{"compound": "reaction 2 Ni(PF3)4(g) + 27 Al(CH3)3(g) + 57/2 H2(g) → Ni2Al3(s) + 24 Al(CH3)2F(g) + 33 CH4(g) + 8 PH3(g)", "method": "ωB97M-V with measured sublimation enthalpies and rev-vdW-DF2's formation energy of the solid", "remark": "this method missed its lab check", "heat of reaction at 298 K (ΔH) [eV]": -42.52}
{"compound": "reaction MoO2(acac)2* → MoO2(acac)* + acac* on Mo(110) precovered with 4.6 H per nm²", "system": "1.75 nm² cell, acac: acetylacetonate", "method": "harmonic transition-state theory on RPBE//rev-vdW-DF2", "remark": "the barrier may be too high, as the path starts above the reactants' lowest state; only an estimate, as no saddle converged; may be too fast, as any rise to the separated fragments isn't counted; further bonds break past the saddle", "log10(reaction probability per collision from the gas) at 300 °C, site blocking by the layer ignored": 0.0}
{"compound": "amorphous SiO2 with 4.1 OH per nm²", "system": "band of the bend of CH bonded to two C and Hf (the 6th highest in wavenumber of 6 such; 3 modes per cell) at the reacting site after the step O-H* + (O)2Hf(C5H5)(NMe2)* → (O)3Hf(C5H5)* + HNMe2 (earlier: HfCp(NMe2)3 binds at O-H and loses NMe2 as HNMe2, then the grafted group loses NMe2 as HNMe2 to another O-H), 1.5 nm² cell", "method": "rev-vdW-DF2", "remark": "not checked against measurements; one small patch, and a learned potential made the glass; the product may have lower forms", "infrared intensity I⊥ (per cell, field perpendicular to the surface plane) [km/mol]": 110}
{"compound": "InN(000-1) surface with hydrogen adatoms", "system": "reaction GaCl3(g) + H* → GaCl2* + HCl(g) (exchange with a surface group; the molecule's Cl atom bonds to the surface group's H atom, and the rest of the molecule stays on the surface) at a surface N atom, 0.75 ML H coverage, 1.30 nm² surface cell", "method": "transition-state theory on r2SCAN+rVV10", "remark": "not checked against measurements; the products lie above the transition state; the saddle may be that of another motion", "log k (base 10, s⁻¹) referenced to the adsorbed state, T = 400 °C": -7.3, "log k (base 10, s⁻¹) referenced to the adsorbed state, T = 550 °C": -3.3, "log k (base 10, s⁻¹) referenced to the adsorbed state, T = 700 °C": -0.6}
{"compound": "second transition state in the aqueous oxidation of the Si-As bond of SiH2(OH)-AsH2 (a cluster model of arsenic-doped silicon) by H2O2 with HCl", "system": "3 further explicit waters, etchant at 1 mol/L, its parts already together, multistep oxidation; at this point: H transfer", "method": "B3LYP-D4/C-PCM", "internuclear distance of the scissile Si–As bond to the leaving group [Å]": 2.395, "imaginary frequency (absolute value) [cm⁻¹]": 485}
{"compound": "InMe3 adsorbed on β-Si3N4(0001) with 6.0 Si-H and 6.0 NH per nm²", "system": "coverage 0.67 per nm², intact", "method": "ωB97M-V//r2SCAN+rVV10", "remark": "not checked against measurements", "adsorption energy E_ads (negative = exothermic) [eV]": -0.92}
{"compound": "RhSi (rhodium silicide)", "space_group": "No. 62", "system": "vacancy-assisted Zn migration, at a Si lattice site with a paired Si vacancy, cell axes ordered b < a < c", "method": "optB86b-vdW on r2SCAN geometries", "remark": "not checked against measurements; activation energies built on it missed their lab check", "Em along [010] [eV]": 0.74, "Em (3D), upper bound [eV]": 1.72, "peak energy of the highest impurity–vacancy exchange step, measured from the most strongly bound impurity–vacancy pair [eV]": 0.63}
{"compound": "gaseous Mg(SiH3)2", "system": "name: bis(silyl)magnesium", "method": "G0W0@ωB97X-D3(BJ)//ωB97X-D3(BJ)", "vertical ionization energy from occupied level 1 (counted from the HOMO, degenerate levels as one) [eV]": 8.7}
{"compound": "a-GaZnO (Ga:Zn = 1:5)", "system": "O atom (bonded to 1 Ga and 3 Zn; 2.87 Å from the defect) at interstitial H (charge -1; as H on metal; nearest metals Zn at 1.7 Å, Zn at 1.7 Å, Ga at 2.9 Å, Zn at 3.2 Å and Zn at 3.2 Å)", "method": "DFT-r2SCAN", "remark": "not checked against measurements; a learned potential made the glass; usually not the lowest form at this charge; without the cell's charged background, about 0.2 eV higher per unit of positive charge; with the core hole its sign may differ", "initial-state O 1s core-level binding energy shift relative to the O average in the defect-free film [eV]": 0.15, "O 1s BE shift (initial state only, same atom, defective minus pristine) [eV]": -0.40}
{"compound": "fluorinated monoclinic HfO2(001), with 7.6 bridging F per nm²", "system": "F atom (bonded to Cl; F-Cl 1.59 Å) of intact adsorbed ClF3, coverage 0.95 per nm²", "method": "r2SCAN+rVV10", "remark": "one of several forms of this termination; the surface is metastable, as it has a lower form; at best metastable, as a reacted form is lower", "height above the topmost non-hydrogen atom of the adsorbate-free surface [Å]": 2.6}
{"compound": "TiN(111), with a full layer of O in the places of the next N", "system": "recoil ejection of N from the surface, T = 0 K, cell area A = 0.93 nm², E_recoil = 18.31 eV, outward and ⊥ surface, N bound to 6 substrate Ti atoms, height −2.18 Å relative to the topmost atom, single trajectory", "method": "r2SCAN molecular dynamics", "potential energy gained by the system at time 37.29 fs [eV]": 13.25, "potential energy gained by the system at time 48.36 fs [eV]": 15.26, "potential energy gained by the system at time 57.92 fs [eV]": 12.64, "potential energy gained by the system at time 69.2 fs [eV]": 10.72}
{"compound": "amorphous In-Zn oxide (In:Zn = 2:1)", "system": "Zn atom (bonded to 4 O; to 5 O without the defect; 2.23 Å from the defect) at an O vacancy with one H 4.4 Å away (charge -1; as H on metal; the missing O was bonded to 2 In and 2 Zn; the metals nearest to the vacant site are In at 1.8 Å, In at 2.0 Å, Zn at 2.2 Å, Zn at 3.2 Å and In at 3.5 Å)", "method": "DFT-r2SCAN", "remark": "such values missed their lab check; a learned potential made the glass; the structure isn't a minimum in HSE06; it may ionize in a larger cell; metals trap two of the electrons, and in HSE06 such forms are almost never as stable as charge +1", "⁶⁷Zn quadrupolar coupling constant C_Q [MHz]": 47.4, "asymmetry ηQ of the quadrupole coupling tensor": 0.27}
{"compound": "single Ni adatom at a close-packed step of Au(100)", "method": "transition-state theory on r2SCAN+rVV10", "remark": "this method missed its lab check on barriers", "interlayer mass-transport rate per path, hopping mechanism, downward, at 25 °C [s⁻¹]": 8.6e-07, "interlayer mass-transport rate per path, hopping mechanism, downward, at 100 °C [s⁻¹]": 0.0050, "interlayer mass-transport rate per path, hopping mechanism, downward, at 250 °C [s⁻¹]": 98, "interlayer mass-transport rate per path, hopping mechanism, downward, at 400 °C [s⁻¹]": 23000}
{"compound": "2H-stacked MoS₂ (P63/mmc) in which bromine substitutes for 1% of the sulfur atoms (impurity density 3.7×10²⁰ cm⁻³)", "system": "bulk layered crystal, periodic array of neutral dopants, at the undoped r2SCAN+rVV10 lattice, a competing form, site symmetry 3m", "method": "r2SCAN+rVV10", "remark": "not checked against measurements", "energy relative to the preferred form with site symmetry m [eV]": 0.04, "average bond length around Br [Å]": 2.634, "Br displacement from the substitutional site [Å]": 0.28, "total magnetic moment per dopant [μB]": 0.94}
{"compound": "Ni₃Al (trinickel aluminide)", "space_group": "No. 221", "system": "Br bound to the Al vacancy, Br neighboring 12 Ni, incl. Al vacancy formation, μ_Br from Br₂(g), μ_Al from pure Al", "method": "DFT-r2SCAN", "remark": "not checked against measurements; run without spin, though r2SCAN would give the crystal moments", "heat of solution without zero-point correction [eV]": 4.33, "solution energy E_sol including zero-point energy [eV]": 4.33}
{"compound": "SiH₃CH₃* on Si-terminated C54-TiSi₂(111) precovered by Ti* at 17.6 nm⁻²", "system": "lateral cell area: 1.36 nm²", "method": "RPBE//rev-vdW-DF2", "remark": "the same calculation in rev-vdW-DF2 missed its lab check on clean surfaces; the program warned about an electronic state; an adsorbed state may be short-lived; it may split as it lands", "E_ads (negative if bound) [eV]": -1.40}
{"compound": "a single Hf adatom on monolayer MoSe2", "method": "r2SCAN+rVV10", "remark": "the adatom is metastable, as it's lower once it enters or rearranges the surface; functionals disagree on its spin", "nearest Se neighbor distance at the minimum-energy binding site [Å]": 2.54, "Δz from the clean surface's topmost atom, at the most stable binding site [Å]": 1.69, "q_Bader at the most stable adsorption site [e]": 1.06, "adatom local spin magnetic moment, magnitude, by Hirshfeld analysis at the energetically most favorable site [μB]": 1.92}
{"compound": "4H-silicon carbide", "system": "Rh incorporated on the Si sublattice (Rh_Si), 4H polytype, charge 0, spin 1/2, on the hexagonal site of Si, about Cs symmetry, nucleus: C with 3 Si at 1.84 to 1.85 Å and 1 Rh at 2.06 Å, 2.06 Å from the atom with the most spin", "method": "r2SCAN on HSE06 geometries", "remark": "in a test radical the isotropic part was over 25% off the all-electron value", "¹³C Fermi contact term a [MHz]": 54.5, "dipolar ¹³C hyperfine coupling constant T (A∥ = a_iso + 2T) [MHz]": 18.0}
{"compound": "Si-C scission in Si(OH)₃-CH₂F by H₃O⁺-mediated hydrolysis in water, modelling a low-k film before or after plasma exposure", "system": "extra explicit waters: 3, etchant: 1 M, mechanism: associative", "method": "ωB97M-V/C-PCM//B3LYP-D4", "remark": "this method missed its lab check; the change with temperature is unreliable; probably too high, as the hydronium must stay beside the bond", "log10 of the per-bond transition state theory rate in s⁻¹ at 80 °C in 1 M etchant": -17.3, "log10 of the per-bond transition state theory rate in s⁻¹ at 160 °C in 1 M etchant": -13.5}
{"compound": "the reaction Si3H8* → SiH3SiH2* + SiH3* on Si-terminated tetragonal MoSi2(112) precovered with 4.0 N(CH3)2 per nm²", "system": "1.24 nm² cell", "method": "r2SCAN+rVV10//rev-vdW-DF2", "remark": "not checked against measurements; an adsorbed state may be short-lived", "reaction energy for separately adsorbed reactants and products [eV]": -0.40}
{"compound": "Si diffusion along the coincidence interface of Rh(111) with O-terminated α-quartz SiO2(0001)", "system": "matched at 13:4 surface cells, rotated by 13.9°, SiO2 strained by -1.5% and -1.5%", "method": "RPBE", "remark": "the same calculation in r2SCAN missed its lab check; an idealized interface", "energy of Si in the substitutional position above its ground-state configuration there [eV]": 0.00, "energy of the Si_Rh–V_Rh pair relative to the most stable Si state there [eV]": 2.12}
{"compound": "monoclinic zirconium dioxide", "system": "pair made of Si incorporated on the Zr sublattice and Si incorporated on the Zr sublattice (Si_Zr–Si_Zr), charge +1, C1 symmetry, atom: the defect's Si with the longer distance to its nearest O, with 6 O as neighbours", "method": "DFT-r2SCAN", "Einstein frequency along the stiffest axis (all other atoms fixed) [cm⁻¹]": 491, "Einstein-oscillator wavenumber ν̃_E for one atom vibrating along its second-stiffest axis in an otherwise rigid lattice [cm⁻¹]": 466, "single-atom vibrational frequency in the softest direction with all other atoms frozen [cm⁻¹]": 381}
{"compound": "α-In₂Se₃-type monolayer of In₂Se₂Te (Se-In-Se-In-Te from the bottom)", "system": "polarization-flipped form with the fourfold metal on top, at the lattice of the polar form with the fourfold metal at the bottom", "method": "HSE06 on r2SCAN+rVV10 geometries", "remark": "not checked against measurements", "VBM vs. upper vacuum level (at 0.33 of Γ→M) [eV]": -5.505, "zone-center conduction-band minimum (CBM) measured from the upper-surface vacuum level [eV]": -3.390}
{"compound": "the gas-phase ion-pair formation e⁻ + LaH(OiPr)2 → La(OiPr)2⁺ + H⁻ + e⁻", "method": "B2GP-PLYP-D3(BJ)//ωB97X-D3(BJ)", "remark": "not checked against measurements", "thermodynamic threshold (T = 0 K) [eV]": 6.85}
{"compound": "H₃PO₄-facilitated water attack on cluster-modeled SiCN (Si(NH₂)₃-NHSi(CH₃)₃) with Si-N bond rupture in an aqueous medium", "system": "extra explicit waters: 3, etchant: 1 M, mechanism: associative", "method": "ωB97M-V/C-PCM//B3LYP-D4", "remark": "this method missed its lab check", "ΔGRC relative to isolated reactants (T = 25 °C) [kJ mol⁻¹]": -3.2, "relative Gibbs energy of TS2 (2 H transfers, 25 °C, separated reactants = 0) [kJ mol⁻¹]": 15.6, "ΔG(separated reactants → adduct Int2) at 25 °C [kJ mol⁻¹]": -36.3}
{"compound": "freestanding (100)-oriented tetragonal Hf₀.₅Zr₀.₅O₂ (P42/nmc) thin film with a thickness of 8 cation layers", "system": "indexing cell: 3.6 × 3.6 × 5.2 Å, cation order: alternating Hf/Zr planes, HCl coverage: 3 per 37 Å² cell on each face", "method": "LDA on r2SCAN+rVV10 geometries", "remark": "not checked against measurements; some molecules are loosely bound and turn easily; sensitive to the arrangement of H", "absolute vacuum-level difference between the two surfaces [eV]": 0.00}
{"compound": "In-Ga-Zn oxide (amorphous, 10:1:1 metal atomic ratio)", "system": "O atom (bonded to 3 In; 3.28 Å from the defect) at an O vacancy holding one H (charge +1; as H on metal; the missing O was bonded to 4 In; nearest metals In at 2.0 Å, In at 2.5 Å, In at 2.6 Å, In at 3.4 Å and In at 4.2 Å)", "method": "DFT-r2SCAN", "remark": "not checked against measurements; a learned potential made the glass; without the cell's charged background, about 0.2 eV higher per unit of positive charge; with the core hole its sign may differ", "initial-state O 1s core-level binding energy shift relative to the O average in the defect-free film [eV]": -0.25, "O 1s BE shift (initial state only, same atom, defective minus pristine) [eV]": 0.02}
{"compound": "gas-phase ligand exchange PtH2(CH3)Cp + SiH4 → PtH3Cp + SiH3CH3", "method": "transition-state theory with Eckart tunneling on CCSD(T)//ωB97X-D3(BJ)", "remark": "not checked against measurements; part of the path wasn't followed, so the barrier may be higher; a far lower saddle may exist; its basis overbinds saddles with such heavy atoms, so the barrier is probably too low", "log₁₀[k∞(100 °C)/(cm³ molec⁻¹ s⁻¹)]": -39.1, "log₁₀[k∞(200 °C)/(cm³ molec⁻¹ s⁻¹)]": -33.8, "log₁₀[k∞(300 °C)/(cm³ molec⁻¹ s⁻¹)]": -30.2, "log₁₀[k∞(400 °C)/(cm³ molec⁻¹ s⁻¹)]": -27.7}
{"compound": "the aqueous oxidation of the Si-C bond of Si(OH)2F-CH2SiH3 (a cluster model of SiC or SiCO) by HO2⁻", "system": "3 further explicit waters, etchant at 1 mol/L, multistep oxidation", "method": "DLPNO-CCSD(T)/CBS//B3LYP-D4 plus ωB97M-V/SMD solvation", "remark": "this method missed its lab check", "Gibbs energy of activation at 25 °C taken as the largest increase from the reactants or any preceding minimum [kJ mol⁻¹]": 102.4, "log10 of the per-bond transition state theory rate in s⁻¹ at 25 °C in 1 M etchant": -5.1}
{"compound": "reaction of SiH₂I₂ with SiH₂Cl₂ to form SiHCl₂SiHI₂ and H₂ in the gas phase", "method": "PW6B95-D3(BJ)//ωB97X-D3(BJ)", "remark": "not checked against measurements", "ΔH‡ (298 K, singlet path, vs. separated reactants) [kJ mol⁻¹]": 248.6}
{"compound": "wurtzite gallium(III) nitride", "system": "pair made of F incorporated on the N sublattice and Ge incorporated on the Ga sublattice (F_N–Ge_Ga), spin-polarized, total moment 0 μB at charge state +3 and 1 μB at charge state +2", "method": "DFT-HSE06", "remark": "one charge is never the lowest (negative U); the pair isn't bound at some charges; such values missed their lab check", "lattice relaxation energy in charge state +3, starting from the relaxed structure of charge state +2 [eV]": 1.43}
{"compound": "bare Al(111)", "system": "ordered monolayer of the thiol C7H8S (R-SH → RS* + ½ H2, R = benzyl), 4.84 molecules per nm², 2 per cell", "method": "optB88-vdW on rev-vdW-DF2 geometries", "remark": "this kind of calculation missed its lab check; such changes were mostly too negative; noisy by about 0.05 eV; a thicker slab binds a little more weakly", "ΔWF upon coating [eV]": -0.70}